Calculated properties

(1 1 0)-oriented CsAuSe3 surface (space group C2/c, monoclinic), 11.0-Å-thick slab by PBEsol+D3(BJ) → ionization potential (IP) 5.0 eV
CaZnAsCl, isolated sheet by HSEsol → ionization potential (IP) 5.3 eV